First-principles data

Task: estimate the HSE06 hybrid DFT result for Ni on Si's site in 4H-SiC (P63mc) (4H polytype, charge -2, spin 1, on the hexagonal site of Si, about C3v symmetry, nucleus: Ni with 4 C at 2.01 to 2.03 Å, part of the defect and with the most spin) (remark: transition-metal guests' couplings missed their lab check; much of the isotropic part may be the PAW potential's error; the orbital term is left out, and may be large).
Answer: isotropic ⁶¹Ni hyperfine coupling a 35.5 MHz

Q: What does PBEsol on HSE06 geometries give for Ni incorporated on the Hf sublattice in monoclinic hafnium oxide (P21/c) (charge +2, spin 1, about C1 symmetry, nucleus: Ni with 6 O at 1.84 to 2.01 Å, part of the defect, 1.94 Å from the atom with the most spin) (remark: transition-metal guests' couplings missed their lab check; a lower, rearranged state exists; much of the isotropic part may be the PAW potential's error; the orbital term is left out, and may be large)?
A: The isotropic ⁶¹Ni hyperfine coupling a is 6.42 MHz.

Task: estimate the r2SCAN on HSE06 geometries result for Ni on Si's site in diamond cubic Si (Fd-3m) (charge -2, spin 1, about C3v symmetry, nucleus: Ni with 4 Si at 2.25 to 2.26 Å, part of the defect and with the most spin) (remark: transition-metal guests' couplings missed their lab check; much of the isotropic part may be the PAW potential's error; the orbital term is left out, and may be large).
Answer: isotropic ⁶¹Ni hyperfine coupling a 12.5 MHz

Task: estimate the PBEsol on HSE06 geometries result for Ni incorporated on the Ga sublattice in monoclinic gallium oxide (charge 0, spin 1/2, on the Ga site with 6 O at a mean 2.00 Å, about C1 symmetry, nucleus: Ni with 6 O at 1.89 to 2.12 Å, part of the defect and with the most spin) (remark: transition-metal guests' couplings missed their lab check; much of the isotropic part may be the PAW potential's error; the orbital term is left out, and may be large).
Answer: isotropic ⁶¹Ni hyperfine coupling a 45.2 MHz

Q: What does HSE06 hybrid DFT give for Ni incorporated on the Ga sublattice in wurtzite gallium nitride (P63mc) (charge -1, spin 1, about C1 symmetry, nucleus: Ni with 4 N at 2.01 to 2.03 Å, part of the defect and with the most spin) (remark: transition-metal guests' couplings missed their lab check; much of the isotropic part may be the PAW potential's error; the orbital term is left out, and may be large)?
A: The isotropic ⁶¹Ni hyperfine coupling a is 49.8 MHz.